transition-state theory on rev-vdW-DF2//r²SCAN+rVV10 gives tricarbonyl(trimethylenemethane)ruthenium adsorbed on a full inhibitor layer of (dimethylamino)dimethyl(octyl)silane (bound by SiMe2(nOct)(NMe2) → SiC12H28N* + ½ H2; 1.1 per nm²), less one molecule per cell, on clean TiN (100) facet (1.78 nm² cell) (remark: not checked against measurements; its electronic state is in doubt; with estimated vibrations) an Arrhenius E<sub>des</sub> for intact molecular desorption at 250 °C of 1.20 eV, a lg(k<sub>des</sub>/s⁻¹), molecular desorption, T = 150 °C of 5.3, a lg(k<sub>des</sub>/s⁻¹), molecular desorption, T = 250 °C of 8.1 and a lg(k<sub>des</sub>/s⁻¹), molecular desorption, T = 350 °C of 9.9.
transition-state theory on HSE06-D3(BJ)//r²SCAN+rVV10 predicts that the reaction C6H15Si* + H2 → C6H16Si + H* at a full inhibitor layer of butyl(dimethylamino)dimethylsilane (bound by SiMe2(nBu)(NMe2) + H* → SiC6H15* + C2H7N; 2.1 per nm²) on non-crystalline SiO<sub>2</sub> with 4.1 surface OH groups per square nanometer (1.45 nm² cell, gas at 10 Pa) (remark: r2SCAN+rVV10 missed its lab check on layers' densities and losses; one patch of a glass that a learned potential made; the slab has a lower form) has a common logarithm of the net per-site reaction rate in s⁻¹ at 150 °C, competition from other reactions ignored of -28.3, a common logarithm of the net per-site reaction rate in s⁻¹ at 250 °C, competition from other reactions ignored of -22.5, a common logarithm of the net per-site reaction rate in s⁻¹ at 350 °C, competition from other reactions ignored of -18.5 and a common logarithm of the net per-site reaction rate in s⁻¹ at 450 °C, competition from other reactions ignored of -15.6.
rev-vdW-DF2//r²SCAN+rVV10 predicts that TiBr4 adsorbed on a full inhibitor layer of butanethiol (bound by BuSH → C4H9S* + ½ H2; 5.7 per nm²), less one molecule per cell, on clean Ru(0001) (1.57 nm² cell) (remark: not checked against measurements; it binds more strongly between the inhibitors; the adsorbed precursor is ionized, so this holds only at about one per cell) has a molecular ΔE<sub>ads</sub> (negative for binding) of -0.83 eV.
rev-vdW-DF2//r²SCAN+rVV10 predicts that the reaction O-H* + ZrCp(NMe2)3 → O-Zr(C5H5)(NMe2)2* + HNMe2 (ZrCp(NMe2)3 = (cyclopentadienyl)tris(dimethylamido)zirconium) at a full inhibitor layer of (dimethylamino)trimethylsilane (bound by SiMe3(NMe2) + H* → SiC3H9* + C2H7N; 2.5 per nm²) on non-crystalline HfO<sub>2</sub> with 6.7 surface OH groups per square nanometer (1.19 nm² cell) (remark: not checked against measurements; a surface atom is drawn up, over an unknown barrier; one patch of a glass that a learned potential made) has a reaction energy with the products still adsorbed, referenced to the separated reactants of 0.58 eV.
transition-state theory on optB88-vdW//r²SCAN+rVV10 gives the reaction C7H18NSi* + H2O → SiMe3(NEt2) + OH* at a full inhibitor layer of (diethylamino)trimethylsilane (bound by SiMe3(NEt2) → SiC7H18N* + ½ H2; 2.0 per nm²) on clean W(110) (1.48 nm² cell, gas at 10 Pa) (remark: r2SCAN+rVV10 missed its lab check on layers' densities and losses; the loss may only thin the layer) a common logarithm of the net per-site reaction rate in s⁻¹ at 150 °C, competition from other reactions ignored of -5.9, a common logarithm of the net per-site reaction rate in s⁻¹ at 250 °C, competition from other reactions ignored of -4.4, a common logarithm of the net per-site reaction rate in s⁻¹ at 350 °C, competition from other reactions ignored of -3.4 and a common logarithm of the net per-site reaction rate in s⁻¹ at 450 °C, competition from other reactions ignored of -2.6.
rev-vdW-DF2//r²SCAN+rVV10 predicts that the reaction [C4H9S]* + Hf(NMe2)4 → NMe2* + [C4H9S]Hf(NMe2)3* (Hf(NMe2)4 = tetrakis(dimethylamido)hafnium) at a full inhibitor layer of butanethiol (bound by BuSH → C4H9S* + ½ H2; 5.9 per nm²) on clean Cu(100) (1.01 nm² cell) (remark: not checked against measurements; a product has no bond to the surface, and might desorb; a surface atom is drawn up, over an unknown barrier) has a reaction energy with the products still adsorbed, referenced to the separated reactants of 1.35 eV.